Computed values

At the r²SCAN level, a Ga atom (bonded to 4 O; 3.93 Å from the defect) at interstitial H (charge -1; as a hydroxyl; nearest metals Ga at 2.5 Å, Ga at 2.6 Å, Zn at 2.6 Å, Ga at 2.8 Å and Zn at 2.9 Å) in amorphous InGaZnO4 generated with a cooling rate of 270 K/ps (remark: such values missed their lab check; a learned potential made the glass; it may ionize in a larger cell; metals trap two of the electrons, and in HSE06 such forms are almost never as stable as charge +1) shows a quadrupole coupling C_Q of ⁷¹Ga of 23.1 MHz and a field-gradient asymmetry η of 0.51. According to HSE06 ΔSCF on r2SCAN+rVV10 geometries, a C atom (bonded to 2 H, C and Ga; one of 3 alike) of intact adsorbed GaEt3 on β-Si3N4(0001) with 6.0 NH2 and 6.0 NH per nm² (coverage 0.67 per nm²) (remark: not checked against measurements) has a core-level C 1s binding-energy shift (relative to C bonded to 2 H, C and Ga in gaseous GaEt3) of -2.20 eV. According to r2SCAN + a Boltzmann size-effect model, rhodium silicide (RhSi) [Pnma, no. 62] ((110) top surface, current in that plane and perpendicular to [1-10], single crystal with fully diffuse surfaces) (remark: not checked against measurements; its bulk resistivity comes from a calculation that missed its lab check) has a thin-film resistivity at 295 K (5 nm thick) of 100 μΩ cm, a thin-film resistivity at 295 K (10 nm thick) of 84.3 μΩ cm and a thin-film resistivity at 295 K (20 nm thick) of 76.0 μΩ cm. At the GGA-PBEsol level, the polar orthorhombic Pca2_1 phase of ZrO2 with 12.5% of its cations replaced by Y clustered on neighbouring sites and 3.12% of its O sites vacant for charge compensation (stress-free, Zr28Y4O62 cell, single domain, axis 1 the long one and 3 along the polarization as counted from fluorite) (remark: not checked against measurements; the polar phase is strongly distorted) shows a piezoelectric constant d33 of 0.5 pm/V, a piezoelectric constant d31 of 0.5 pm/V, a piezoelectric constant d32 of -2.7 pm/V, a piezoelectric constant d15 of 3.3 pm/V, a piezoelectric constant d24 of 13.6 pm/V and a piezoelectric constant d33,f of a clamped film (along c) of -0.30 pm/V. According to GGA-PBEsol, the tetragonal polymorph of HfO2 (P42/nmc) with silicon replacing 12.5% of the host cations (stress-free, one quasi-random Hf28Si4O64 cell) (remark: the same calculation in r2SCAN+rVV10 missed its lab check; the monoclinic phase is strongly distorted; the tetragonal cell is distorted, and is tetragonal only on average) has an energy relative to the monoclinic phase of 28.2 meV per formula unit. At the r2SCAN on r2SCAN+rVV10 geometries level, one N2 molecule in densified glassy SiO2 (remark: not checked against measurements; the glass is a bond-switching model) shows a solution energy at the lowest site (from the free gas, negative if bound, median over 5 cells) of 0.27 eV. At the RPBE level, a perfect crystal of hcp Ru (pulled normal to (10-12) at 0 K with the lateral lattice held and no shear, in its smallest cell, which allows no slip) (remark: not checked against measurements) shows an ideal tensile strength (the highest normal stress) of 35.6 GPa. At the ωB97X-D3(BJ) level, gaseous MoS⁻ (sextet, anion of: molybdenum monosulfide) shows a Hirshfeld charge on the Mo atom of -0.29 e, a Hirshfeld charge on the S atom of -0.71 e, a Hirshfeld spin population on the Mo atom of 4.87 and a Hirshfeld spin population on the S atom of 0.13.